DFT results

Within DFT-HSE06, the (100) surface of Ti2Se in No. 12 (13.7 Å film) is found to have a density of states within about 0.2 eV of the Fermi energy of 0.494 states/eV per atom. Within DFT-PBEsol, the (010) surface of Sr2AuIn3 in Cm (7.3 Å film) is found to have a density of states within about 0.2 eV of the Fermi energy of 0.687 states/eV per atom. Within DFT-r2SCAN, the (110) surface of TiPtCuAl in No. 216 (10.8 Å film) is found to have a density of states within about 0.2 eV of the Fermi energy of 0.485 states/eV per atom. Within DFT-PBEsol, the (100) surface of ScGeSe in P4/nmm (11.0 Å film) (remark: doubtful) is found to have a density of states within about 0.2 eV of the Fermi energy of 0.306 states/eV per atom. The (010) surface of Sc3SiSe2 in No. 15 (5.7 Å film) was studied in DFT (LDA), where its density of states within about 0.2 eV of the Fermi energy equals 0.611 states/eV per atom. The (001) surface of Ba2Sr2Ca3 in No. 2 (17.4 Å film) was studied in SOGGA, where its density of states within about 0.2 eV of the Fermi energy equals 1.450 states/eV per atom. Within DFT-r2SCAN, the (100) surface of SrCaNb2O6 in I-42m (11.2 Å film) is found to have a density of states within about 0.2 eV of the Fermi energy of 0.368 states/eV per atom. The (10-10) surface of CaVGe3 in No. 194 (15.9 Å film) was studied in DFT (LDA), where its density of states within about 0.2 eV of the Fermi energy equals 0.384 states/eV per atom. Within vdW-DF, the (110) surface of HfAuAg in No. 123 (5.0 Å film) is found to have a density of states within about 0.2 eV of the Fermi energy of 0.699 states/eV per atom. A (001)-oriented film of ScGe (about 10 Å thick) was studied in DFT-HSE06, where its density of states within about 0.2 eV of the Fermi energy equals 0.596 states/eV per atom. Within DFT-PBEsol, the (001) surface of IrRh8 in No. 139 (5.7 Å film) is found to have a density of states within about 0.2 eV of the Fermi energy of 1.513 states/eV per atom. Within DFT (LDA), a (0001)-oriented film of Pt2Cu (about 13 Å thick, with Ni for the outermost Pt) (remark: doubtful) is found to have a density of states within about 0.2 eV of the Fermi energy of 1.588 states/eV per atom. Within DFT-HSE06, the (100) surface of TaCoNi2 in No. 119 (3.6 Å film) is found to have a density of states within about 0.2 eV of the Fermi energy of 0.543 states/eV per atom. Within HSEsol, the (100) surface of TaNb2Ge2 in No. 127 (3.4 Å film) is found to have a density of states within about 0.2 eV of the Fermi energy of 0.683 states/eV per atom. The (100) surface of RuRh2Pt in No. 119 (3.8 Å film) was studied in r2SCAN+SOC, where its density of states within about 0.2 eV of the Fermi energy equals 1.786 states/eV per atom. Within DFT-PBEsol, Hf2CuGe in No. 11 is found to have a density of states within about 0.2 eV of the Fermi energy of 0.782 states/eV per atom, a Hill-averaged shear modulus GH of 68.82 GPa, a VRH Young's modulus of 178.8 GPa, a Poisson's ratio νH in the Hill approximation of 0.299, a polycrystalline P-wave velocity of 4.500 km/s and a S-wave velocity of the polycrystalline material of 2.411 km/s. Within r2SCAN+rVV10, the (10-10) surface of ZrNi2Si in No. 194 (6.8 Å film) is found to have a density of states within about 0.2 eV of the Fermi energy of 0.811 states/eV per atom. Within DFT (LDA), the (11-20) surface of NiCuAl3 in No. 160 (6.9 Å film) (remark: doubtful) is found to have a density of states within about 0.2 eV of the Fermi energy of 0.467 states/eV per atom. A 2D form of GeSeTe in No. 12 (2 layers) was studied in DFT (LDA), where its density of states within about 0.2 eV of the Fermi energy equals 0.432 states/eV per atom. The (11-20) surface of InAlNSb in No. 156 (5.8 Å film) was studied in TM, where its density of states within about 0.2 eV of the Fermi energy equals 0.085 states/eV per atom. Within r2SCAN+rVV10, the (100) surface of Mg2B in C2/m (10.8 Å film) is found to have a density of states within about 0.2 eV of the Fermi energy of 0.273 states/eV per atom. La3Pd2CuIn3 in No. 189 was studied in r2SCAN+SOC, where its density of states within about 0.2 eV of the Fermi energy equals 0.628 states/eV per atom. The (100) surface of AgCu2Al2 in No. 127 (7.1 Å film) was studied in DFT (LDA), where its density of states within about 0.2 eV of the Fermi energy equals 0.254 states/eV per atom. Within DFT-PBEsol, the (10-10) surface of Nb3V3Pt2 in R32 (8.1 Å film) is found to have a density of states within about 0.2 eV of the Fermi energy of 1.334 states/eV per atom. Within vdW-DF, the (010) surface of Pd3Ag2Sn in Cmmm (18.4 Å film) is found to have a density of states within about 0.2 eV of the Fermi energy of 0.269 states/eV per atom. The (110) surface of La2RhSn4 in No. 38 (4.8 Å film) was studied in HSE12s, where its density of states within about 0.2 eV of the Fermi energy equals 0.476 states/eV per atom. BaCd2 in Imma was studied in DFT-r2SCAN, where its density of states within about 0.2 eV of the Fermi energy equals 0.706 states/eV per atom. A (100) film of CaCu9Cd2 (about 8 Å thick, with Hg for the outermost Cd) was studied in SG4, where its density of states within about 0.2 eV of the Fermi energy equals 0.375 states/eV per atom. Pd4AuIn in No. 12 was studied in vdW-DF-C09, where its density of states within about 0.2 eV of the Fermi energy equals 0.448 states/eV per atom. Within BLYP, the (110) surface of RuCuAl3 in No. 107 (4.4 Å film) is found to have a density of states within about 0.2 eV of the Fermi energy of 0.507 states/eV per atom. The (100) surface of Ta2Mo in C2/m (16.0 Å film) was studied in DFT-PBEsol, where its density of states within about 0.2 eV of the Fermi energy equals 1.027 states/eV per atom. A (110)-oriented film of MnFe2PdNi2 (about 7 Å thick, with Re for the outermost Mn) was studied in DFT-r2SCAN (remark: doubtful), where its density of states within about 0.2 eV of the Fermi energy equals 0.835 states/eV per atom, its spin polarization around the Fermi energy equals -45.53 % and its maximum spin magnetic moment on a single atom equals 3.486 μ_B.